Calculated properties

[PBEsol on HSE06 geometries] GaInO₄Zn (space group P2/m, #10), S atom occupying an O lattice site, Ga and Zn ordered in rows, charge +3, spin 1/2, on the O site with 3 In and 1 Zn at a mean 2.12 Å, about C1 symmetry, nucleus: In with 6 O at 2.13 to 2.23 Å, 3.42 Å from the atom with the most spin (remark: this charge is never the stable one): quadrupole coupling eQVzz/h of ¹¹⁵In = 160 MHz, net spin on the atom (in its Voronoi cell) = -0.002 electrons
[r2SCAN+rVV10] α-cristobalite SiO2(101) with 4.9 single silanols per nm², band of the symmetric Si-O stretch of O bonded to two Si (mixed with the motion of the slab's own bonds; skeletal bend at Si bonded to C and three O; one mode per cell) at the reacting site after the step O-H* + SiPh(OMe)3 → O-SiPh(OMe)2* + MeOH, 1.6 nm² cell (remark: such values missed their lab check in r2SCAN+rVV10; the product may have lower forms; less sure, as it couples to atoms that were held): harmonic wavenumber = 752 cm-1, harmonic wavenumber with D in place of H = 725 cm-1
[optB88-vdW//rev-vdW-DF2] reaction TaCl5(g) + 3/2 [AlCl3]2(g) + 7 H2(g) → Al3Ta(s) + 14 HCl(g) (remark: this method missed its lab check, putting depositions too far uphill): electronic reaction energy = 14.83 eV, reaction free energy with each gas at 1 bar (200 °C) = 11.65 eV, reaction free energy with each gas at 1 bar (300 °C) = 11.00 eV, reaction free energy with each gas at 1 bar (400 °C) = 10.35 eV
[transition-state theory on rev-vdW-DF2//r2SCAN+rVV10] OH/NH-covered β-Si₃N₄(0001), with 6.0 OH nm⁻² and 6.0 NH nm⁻², reaction O-[C4H12NSi]* + HfCl4 → O-HfCl3* + [C4H12NSi]Cl at a full inhibitor layer of bis(dimethylamino)dimethylsilane (bound by SiMe2(NMe2)2 + H* → SiC4H12N* + C2H7N; 2.0 per nm²), 1.50 nm² cell, gas at 10 Pa (remark: not checked against measurements; the slab has a lower form; with estimated vibrations): log10 of the rate constant of the reaction from the adsorbed state in s⁻¹ (250 °C) = -10.4
[PBEsol] perovskite-phase SrTiO₃ with 1 lanthanum and 1 lithium co-substituted for strontium in every 8 formula units, lowest arrangement found, stress-free, space group Amm2 (remark: not checked against measurements): lowest zone-center optical phonon (40-atom cell, no LO-TO splitting) = 49 cm-1, highest zone-center optical phonon (40-atom cell, no LO-TO splitting) = 821 cm-1
[r2SCAN ΔSCF on r2SCAN+rVV10 geometries] clean AlN(101̄0), C atom (bonded to 3 H and Si; one of 3 alike) of intact adsorbed SiMe3(NMe2), coverage 1.08 per nm² (remark: not checked against measurements; at best metastable, as a reacted form is lower): core-level C 1s binding-energy shift (relative to C bonded to 3 H and Si in gaseous SiMe3(NMe2)) = -0.54 eV, initial-state part of the C 1s shift (relative to C bonded to 3 H and Si in gaseous SiMe3(NMe2)) = 0.74 eV, final-state (screening) part of the C 1s shift (relative to C bonded to 3 H and Si in gaseous SiMe3(NMe2)) = -1.28 eV
[detailed balance with unit sticking on optB88-vdW//rev-vdW-DF2] CH₃ on Al-terminated γ-TiAl(110) (remark: the same calculation in rev-vdW-DF2 missed its lab check on binding energies): log10 of the desorption rate constant in s⁻¹ (200 °C) = -3.7, log10 of the desorption rate constant in s⁻¹ (300 °C) = -0.4, log10 of the desorption rate constant in s⁻¹ (400 °C) = 1.8
[HSE06] substitutional N at the O site in an amorphous Ta₂O₅ stack between TiN(001) electrodes with 5.2 extra O/nm², 2.0 Å from the electrode's outer plane at interface 1, at a site bonded to 1 Ta + 1 Ti, 8.6×10¹³ per cm² (remark: one site in one model): number of Bader electrons that the electrode gains from the defect = -0.21, Bader charge of the N atom = -1.34 e
[RPBE//rev-vdW-DF2] fragmentation of BH₂OCH(CH₂N(CH₃)₂)(CH₃) adsorbed on Cu(111) into the surface species BH₂ and 1-(dimethylamino)propan-2-olate, dmap: 1-dimethylamino-2-propoxide: energy of the transition state relative to the gas-phase reactant = 2.29 eV
[r2SCAN+rVV10] hydroxylated monoclinic HfO₂(1̄11) surface (2.3 terminal OH/nm², 2.3 bridging OH/nm²), C atom (bonded to H, N and C; one of 2 alike) of intact adsorbed pyridine, coverage 0.76 per nm²: bond length C-H = 1.08 Å, bond length C-N = 1.35 Å, bond length C-C = 1.38 Å, height above the adsorbate-free surface's top heavy atom = 1.4 Å
[ωB97M-V/SMD//B3LYP-D4 with 12 explicit outer waters plus a DLPNO-CCSD(T) correction found without them] reaction [HfF₅(OH)]²⁻ + HF ⇌ [HfF₆]²⁻ + H₂O in aqueous solution (remark: not checked against measurements, and ωB97M-V/SMD's mean absolute error on binding constants is 1.8 log units): log10 of the equilibrium constant at 25 °C = 6.9
[HSE06-D3(BJ)//r2SCAN+rVV10] unpassivated, adsorbate-free Ge(001) surface, 2×1, reaction AsH3(g) → AsH2* + H* (dissociative adsorption; AsH2 goes to the Si atom and H to the Ge atom) at the two atoms of one dimer (bare Ge and bare Si), 2.56 nm² cell (remark: r2SCAN+rVV10 missed its lab check on barriers): activation barrier (from the adsorbed state) = 0.73 eV, transition-state energy (relative to the separated reactants) = -0.37 eV, reverse barrier = 1.71 eV
[LAK on r2SCAN geometries] amorphous Ga2O3, O atom (bonded to 4 Ga; 1.89 Å from the defect) at interstitial H (charge +1; as a hydroxyl; nearest metals Ga at 2.3 Å, Ga at 2.4 Å, Ga at 2.5 Å, Ga at 2.7 Å and Ga at 3.1 Å) (remark: such values missed their lab check; a learned potential made the glass): quadrupole coupling C_Q of ¹⁷O = 2.45 MHz
[a collision-limit estimate on ωB97M-V//PBE0-D3(BJ)] gas-phase reaction GaBr3(NCMe) → GaBr3 + MeCN, NCMe: acetonitrile (remark: not checked against measurements): log10 of an upper bound on the high-pressure rate constant in s⁻¹ (200 °C) = 8.9, log10 of an upper bound on the high-pressure rate constant in s⁻¹ (300 °C) = 10.4, log10 of an upper bound on the high-pressure rate constant in s⁻¹ (400 °C) = 11.4
[r2SCAN on r2SCAN+rVV10 geometries] adsorbate-free Ru (0001) facet, intact adsorbed CoCp(CO)2, coverage 0.99 per nm² (remark: at best metastable, as a reacted form is lower): work function with the adsorbate = 4.25 eV
[LAK on r2SCAN geometries] amorphous 3:2:1 indium-gallium-zinc oxide, Ga atom (neighbours O at 1.83, 1.83, 1.86 and 1.93 Å; nearest metal In at 2.95 Å; 4.88 Å from the defect) at an O vacancy (charge +1; the missing O was bonded to 1 In, 1 Ga and 1 Zn; nearest metals In at 2.2 Å, Ga at 2.5 Å, Zn at 2.6 Å, Zn at 2.7 Å and In at 3.4 Å) (remark: a learned potential made the glass; it may ionize in a larger cell; this form is never the stable one in HSE06): net s spin on the atom (in its PAW sphere) = 0.007 electrons, net p spin on the atom (in its PAW sphere) = 0.003 electrons, net d spin on the atom (in its PAW sphere) = 0.001 electrons
[B3LYP-D4/C-PCM] second transition state in the aqueous cleavage of the Ge-Cl bond of Ge(OH)3-Cl by H2O2 (keeping its O-O bond), 3 further explicit waters, etchant at 1 mol/L, associative path; at this point: Ge-Cl breaks: Ge-Cl distance (bond to the leaving group) = 2.813 Å, magnitude of the imaginary frequency = 79 cm-1
[scalar-relativistic MP2] pair of neutral Li and Sc atoms in vacuum, lowest electronic state found, relative to the separate atoms (remark: not checked against measurements): interaction energy (0.07 Å apart) = 8112.3 eV, interaction energy (0.1 Å apart) = 4819.1 eV, interaction energy (0.125 Å apart) = 3404.8 eV, interaction energy (0.15 Å apart) = 2535.0 eV, interaction energy (0.2 Å apart) = 1548.1 eV, interaction energy (0.25 Å apart) = 1010.6 eV
[PBE0-D3(BJ)//ωB97X-D3(BJ)] electron-induced loss of a singly charged oxygen cation from gas-phase MoO₂I leaving neutral MoOI and 2 free electrons (remark: not checked against measurements): thermochemical threshold energy at 0 K = 19.85 eV
[RPBE] AlRu (space group Pm3̄m, #221), in compression along [100], other stresses relaxed (remark: past the first instability in r2SCAN): true compressive stress (at 18% compressive strain) = 70.8 GPa, true compressive stress (at 19% compressive strain) = 71.4 GPa, true compressive stress (at 20% compressive strain) = 71.9 GPa, true compressive stress (at 22% compressive strain) = 80.3 GPa, true compressive stress (at 24% compressive strain) = 92.9 GPa, true compressive stress (at 26% compressive strain) = 110.4 GPa
[r2SCAN on r2SCAN+rVV10 geometries] adsorbate-free cubic-phase TaN(100) with structural distortion, C atom (bonded to H, O and 2 C) of intact adsorbed iPrOH, coverage 0.65 per nm² (remark: the thin slab distorts; the surface is metastable, as it has a lower form; the hole is probably overscreened in this small cell): Bader charge of C (with the core hole, counting its charge) = -0.59 e, adsorbate's gain of Bader electrons with the core hole (which overstates the charge transfer) = 0.47
[scalar-relativistic Hartree-Fock] isolated system of two neutral magnesium atoms, lowest electronic state found, head-on collision, by centre-of-mass energy (remark: not checked against measurements): distance of closest approach (at 1 eV) = 2.544 Å, distance of closest approach (at 3 eV) = 2.084 Å, distance of closest approach (at 10 eV) = 1.511 Å, distance of closest approach (at 30 eV) = 1.087 Å, distance of closest approach (at 100 eV) = 0.798 Å, distance of closest approach (at 300 eV) = 0.575 Å
[PBEsol + Boltzmann transport with a constant relaxation time] SrAu2Al2 (space group P4/nmm), r2SCAN structure (remark: the same calculation in r2SCAN missed its lab check on Hall coefficients for a constant mean free path; the mean Hall coefficient's sign depends on the scattering that is assumed; so anisotropic that a polycrystal's value can lie far from the mean): ordinary weak-field Hall coefficient at 295 K (negative if electron-like) (field along a) = -2.12 ×10⁻¹⁰ m³/C, ordinary weak-field Hall coefficient at 295 K (negative if electron-like) (field along c) = -0.172 ×10⁻¹⁰ m³/C, ordinary weak-field Hall coefficient at 295 K (negative if electron-like) (averaged over directions) = -1.47 ×10⁻¹⁰ m³/C
[r2SCAN-D4//ωB97X-D3(BJ)] gas-phase dissociative electron attachment e⁻ + FeCp(NH2) → FeCp + NH2⁻ (remark: not checked against measurements; a ground state's spin is unsure): thermochemical threshold energy at 0 K = 2.99 eV
[HSE06 (partly with r2SCAN force constants) + T-matrix and Boltzmann transport] Si, Ru on a lattice site, neutral, 1e20 defects/cm³ (remark: the same calculation in r2SCAN missed its lab check; from a small supercell, whose images affect the defect strongly): mean phonon-defect scattering rate from the force-constant change alone (1 THz) = 0.020 ns⁻¹, mean phonon-defect scattering rate from the force-constant change alone (1.5 THz) = 0.10 ns⁻¹, mean phonon-defect scattering rate from the force-constant change alone (2 THz) = 0.37 ns⁻¹, mean phonon-defect scattering rate from the force-constant change alone (3 THz) = 4.4 ns⁻¹, mean phonon-defect scattering rate from the force-constant change alone (4 THz) = 88 ns⁻¹, mean phonon-defect scattering rate from the force-constant change alone (6 THz) = 68 ns⁻¹
[ωB97M-V//ωB97X-D3(BJ)] gas-phase formation of Sn(HCOO)Cl and HCl from SnCl₂ and HCOOH by protonolysis (remark: this method missed its lab check on activation energies): activation enthalpy at 298 K (from separated reactants, singlet path) = -0.4 kJ/mol
[rev-vdW-DF2] VAl3 (space group I4/mmm), (213) surface, outer planes as cut: Al/Al/V/Al at depths of 0.0/0.4/0.7/1.1 Å, axes: 3.8 × 3.8 × 8.3 Å (remark: not checked against measurements): work function = 4.29 eV
[r2SCAN-D4/SMD//B3LYP-D4 with 12 explicit outer waters] solution-phase equilibrium [Ni(HO₂)(H₂O)₅]⁺ ⇄ [Ni(HO₂)(OH)(H₂O)₄] + H⁺ (solvent: water), ligand, in any protonation state: peroxide (remark: the same calculation in ωB97M-V/SMD missed its lab check; the method's mean absolute error on like measurements is 2.6 log units): pKa at 25 °C = 5.3
[PBEsol] In₂IrLi (space group Fm3̄m, #225) (remark: not checked against measurements): electron-phonon coupling constant λ = 0.381, transport electron-phonon coupling constant λ_tr = 0.368, logarithmic average phonon energy ω_log = 10.0 meV
[r2SCAN ΔSCF on r2SCAN+rVV10 geometries] bare NiSi(010), in the setting Pnma, whose b is the shortest axis, C atom (in C4F5; bonded to F and 2 C, and to Si of the surface) of reacted hexafluorobutadiene (split into C4F5 (on Ni and Si) and F (on Si)), coverage 0.89 per nm² (remark: its lab check passed, but had no case like this; the thin slab distorts; the surface is metastable, as it has a lower form; other products may be lower): core-level C 1s binding energy (from the Fermi level, calibrated to one measured line) = 285.73 eV
[LDA] rock-salt MgO supercell with 6 of its 16 Mg atoms replaced by Be, lowest arrangement found, stress-free, space group P1, pseudocubic axes a ≤ b ≤ c, single domain at 0 K and fixed strain (remark: the same calculation in r2SCAN+rVV10 missed its lab check; the rock-salt cell is probably only metastable; the rock-salt cell is far from its ideal form; r2SCAN+rVV10 misses the rise in permittivity seen in real (Be,Mg)O films): lowest principal static permittivity = 6.49, middle principal static permittivity = 7.74, highest principal static permittivity = 16.5
[transition-state theory on r2SCAN-D4//PBE0-D3(BJ)] the gas-phase reaction SnCl3(NEt2) → SnHCl3 + EtN=CHMe (remark: not checked against measurements): log10 of the high-pressure rate constant in s⁻¹ (200 °C) = -9.4, log10 of the high-pressure rate constant in s⁻¹ (300 °C) = -5.4, log10 of the high-pressure rate constant in s⁻¹ (400 °C) = -2.6